Calculated properties

* MoS4W (P-3m1): r2SCAN meta-GGA (remark: doubtful: it includes the strain energy of another functional's geometry) formation energy per atom -0.96 eV/atom
* Bi2MnTi5 (I4/mcm): DFT (PBE) volume 18.9 Å^3/atom
* cubic TeZn, -0.8% biaxial strain in the (001) plane: rSCAN strain energy 1.007 meV/atom, average in-plane normal stress (+ tensile, − compressive) -0.580 GPa
* IrNiSi4 (R-3m): DFT-LDA (remark: doubtful: it includes the strain energy of another functional's geometry) formation energy per atom -0.49 eV/atom
* Mo2S3Se, two-dimensional (2D) nanosheet: DFT (PBEsol) mean nearest-neighbour distance 2.409 Å, geometric thickness (center to center of the outermost atoms) 3.271 Å, cell parameter a 3.171 Å, b lattice parameter 5.487 Å, average of the 6 shortest interatomic distances from the Mo site 2.423 Å
* NbS8TaW2 (Cmmm), +3% shear strain between [001] and [100]: PET-OMat-S (machine-learned potential) strain energy 3.734 meV/atom, shear stress 2.008 GPa
* Ge2Pd3PtSn2 (Pm): SevenNet-l3i5 (machine-learned potential) formation energy per atom -0.49 eV/atom
* Na2NbO6Ta (C2): DFT (PBEsol) volume 13.5 Å^3/atom